PBEsol gives a (111)-oriented Cs2PoI6 surface in No. 225 (20.3 Å thick film) an ionization potential (IP) of 5.72 eV.

HSE03 gives the (100) surface of Ga3Al2As5 in I-4m2 (6.0 Å film) an ionization potential (IP) of 5.48 eV.

HSE06 predicts that a (010)-oriented RbInP surface in No. 12 (4.2 Å thick film) has an ionization potential (IP) of 2.22 eV.

r²SCAN+SOC gives a (11-20)-oriented Li2BaCaP2 surface in No. 164 (11.0 Å thick film) an ionization potential (IP) of 3.50 eV.

PBEsol+D3 predicts that a (010)-oriented Ga3Al3Sb2PAs3 surface in No. 8 (12.3 Å thick film) has an ionization potential (IP) of 4.83 eV.

HSE06 gives a (11-20)-oriented Cs5AuAs2 surface in No. 166 (6.1 Å thick film) an ionization potential (IP) of 1.43 eV.

r2SCAN predicts that a (11-20)-oriented K2CuIrH6 surface in No. 164 (11.3 Å thick film) has an ionization potential (IP) of 3.36 eV.

PBEsol predicts that a (11-20)-oriented CsAcSSe surface in No. 160 (6.7 Å thick film) has an ionization potential (IP) of 3.89 eV.

PBEsol gives a (11-20)-oriented MgHg3Te4 surface in No. 160 (11.5 Å thick film) an ionization potential (IP) of 5.05 eV.

sX-LDA gives a 2D slab of Hf3Zr2S5Se5 in No. 8 (2 layers thick) (remark: doubtful) an ionization potential (IP) of 6.41 eV.

r²SCAN+D3(BJ) predicts that a 2D slab of LiZnCl3 in No. 36 (layer number N = 1) has an ionization potential (IP) of 8.17 eV.

r2SCAN gives a neutral Te monovacancy in a sheet of WSTe (supercell size: 48 atoms) (remark: doubtful) an ionization potential (IP) of 5.84 eV.